DFT results

When MgHfIrIn in F-43m is calculated with SevenNet-0 (machine-learned potential), the bulk modulus is 129 GPa.
When LuRu2RhB2 in Cmmm is calculated with PET-OMat-S (machine-learned potential), the bulk modulus is 217 GPa.
When Al₃AsP₂ in I4̄m2 is calculated with GFN1-xTB (tight binding), the bulk modulus is 69 GPa.
We ran PET-OMAD-S (machine-learned potential) on Mg3Hg2ZnS6 in P3m1 and found that its bulk modulus is 59 GPa.
When ordered Ba₀.₅Sr₀.₅Mg₂As₂ in C2/m is calculated with PET-OMAD-S (machine-learned potential), the bulk modulus is 47 GPa.
When MgCrTeO6 in P312 is calculated with SevenNet-l3i5 (machine-learned potential), the bulk modulus is 104 GPa.
When ClCs₂LiO in P4/mmm is calculated with DFT-PBEsol, the bulk modulus is 26 GPa.
We ran DFT (LDA) on MgPt2Zn3 in P6/mmm and found that its bulk modulus is 150 GPa.
When AlMn₂Si₂ in P3̄m1 is calculated with DFT-PBEsol (remark: not the ground state), the bulk modulus is 120 GPa.
When AuAlS2 in C2 is calculated with DFT-PBEsol, the bulk modulus is 33 GPa.
When Ga₂MnS₂Se₂ in P1 is calculated with SevenNet-l3i5 (machine-learned potential), the bulk modulus is 38 GPa.
We ran DFT-PBEsol on ordered In₀.₅Ga₀.₅S in Pmn2₁ (remark: doubtful: it relaxed to a cell whose proportions differ from the given one's by over 8%) and found that its bulk modulus is 36 GPa.